Simulation summary

Q: What does TASK give for an O vacancy near the SiO2/Si0.75Ge0.25(110) interface, Si0.75Ge0.25 coherently strained to Si (distance to interface 1 = 2.4 Å, in a-SiO2, Si coordination number 2) (remark: one site in one model; one charge is only metastable; not converged with the cell's size; the same calculation in HSE06 missed its lab check)?
A: The trap energy ET − EV for the +2/+1 transition, with respect to the Si0.75Ge0.25 valence band is -0.55 eV and the trap energy ET − EV for the +2/0 transition, with respect to the Si0.75Ge0.25 valence band is -1.91 eV.

Task: estimate the DFT-HSE06 result for a Ge vacancy near the interface of HfO2/SiO2 on Si0.75Ge0.25(001) pseudomorphically strained to Si (4.5 Å into the Si0.75Ge0.25 from interface 4, the lower (001) face of Si0.75Ge0.25 against SiO2, site bonded to 1 Ge + 3 Si) (remark: one site in one model; one charge is only metastable; a nearby site is lower; a lower state of another sort isn't counted; not converged with the cell's size; this method missed its lab check).
Answer: trap energy ET − EV for the +2/+1 transition, with respect to the Si0.75Ge0.25 valence band -0.32 eV, depth of the (+2/+1) level below the Si0.75Ge0.25 conduction band minimum 1.23 eV, E(+2/+1) − EV, with EV of amorphous HfO2 3.17 eV, thermodynamic transition level (+2/+1), energy below the conduction band minimum of amorphous HfO2 2.39 eV, E(+2/+1) − EV, with EV of amorphous SiO2 3.74 eV and thermodynamic transition level (+2/+1), energy below the conduction band minimum of amorphous SiO2 3.74 eV